With HSE06 at r2SCAN's lattice, we obtain for a vacancy of Sn next to interstitial H in α-SnO (P4/nmm) (charge -1, C1 but nearly Cs symmetry, local vibrational mode: the 3rd highest of 3, a bend or wag of H across its bond to O) a harmonic frequency ω of 723 cm-1.
With PBE0-D3(BJ)/SMD//B3LYP-D4, we obtain for the reaction of HCl with Ge(OGeH₃)₂(OH)–OGeH₃ (model compound for GeO₂) that cleaves the Ge–O linkage in aqueous solution (associative route in 1 M pre-associated etchant with 3 extra explicit solvent waters) (remark: this method missed its lab check) a ΔG of the reactant complex vs. separated reactants (25 °C) of 2.4 kJ/mol, a ΔG_TS1 referenced to the separate reactants (Ge–Cl bond making and H transfer, T = 25 °C) of 23.7 kJ/mol, a ΔG for forming the first intermediate, an adduct, from the separate reactants at 25 °C of 19.9 kJ/mol, a relative Gibbs energy of the adduct INT2 (25 °C, separated reactants as zero) of 20.3 kJ/mol, a ΔG_TS2 relative to the free reactants (Ge-O breaking, T = 25 °C) of 30.1 kJ/mol and a ΔG_PC relative to isolated reactants (T = 25 °C) of 12.3 kJ/mol.
Calculations on an ordered monolayer of the phosphonic acid C11H25O3P (R-PO(OH)2 → RPO3H* + H*, R = undecyl, H* on a surface anion) on bare (101̄0) surface of GaN (grafting density 3.04 molecules/nm², 1 per simulation cell) with BEEF-vdW on rev-vdW-DF2 geometries (remark: this kind of calculation missed its lab check; such changes were mostly too negative; protons moved, so the layer isn't quite the equation's product) yield a ΔΦ (vacuum level shift, no band bending) of 0.61 eV.
With RPBE on r2SCAN geometries, we obtain for vacancy-mediated migration of germanium in TiSi (Pnma, #62) (substituting for Si, with an Si vacancy partner, cell setting b < c < a) (remark: not checked against measurements) a binding energy of the solute–vacancy pair (positive values mean binding) of 0.24 eV.
Calculations on Cr on Al's site in GaAl3P4 (P-43m) (an ordered alloy) with HSE06 yield a closest chromium–phosphorus distance, charge state +1 of 2.33 angstrom, an off-center distance of the Cr dopant, charge state +1 of 0.01 angstrom, a closest chromium–phosphorus distance, charge state 0 of 2.37 angstrom, an off-center distance of the Cr dopant, charge state 0 of 0.09 angstrom, a closest chromium–phosphorus distance, charge state -1 of 2.42 angstrom and an off-center distance of the Cr dopant, charge state -1 of 0.00 angstrom.
With DD-PBE0 on HSE06 geometries, we obtain for phosphorus-site oxygen paired with gallium-site cadmium in zinc-blende GaP (F4̄3m, #216) (charge -1, spin 1/2, about C3v symmetry, nucleus: P with 4 Ga at 2.36 to 2.40 Å, 2.4 Å from the atom with the most spin, mean of 6 alike) (remark: this charge is never the stable one; probably depends on the cell's size) a net spin within the atom's Voronoi cell of 0.025 electrons.
With HSE06, we obtain for interstitial H near the interfaces of the ZrO₂/SiO₂ stack on Si(001) (0.7 Å on the SiO₂ side of interface 2, the first interface of SiO₂ with ZrO₂, bonds to 1 O (q = +1), to 2 Zr (q = -1)) (remark: one site in one model; shallow levels aren't counted; its depth differs with its charge) a preferred charge state for a Fermi level at the Si valence-band edge of 1 e and a charge state of lowest formation energy at the Si conduction band minimum of -1 e.
Calculations on an O atom (bonded to 2 In and 1 Zn; 2.66 Å from the defect) at interstitial H (charge +1; as a hydroxyl; nearest metals In at 2.6 Å, In at 2.6 Å, In at 2.6 Å, In at 2.7 Å and Zn at 2.8 Å) in amorphous InZnO_x (In/Zn = 2/1) with HSE06 on r2SCAN geometries (remark: such values missed their lab check; a learned potential made the glass; includes a lasting rearrangement of the glass) yield a C_Q (e²qQ/h) of ¹⁷O of 5.48 MHz.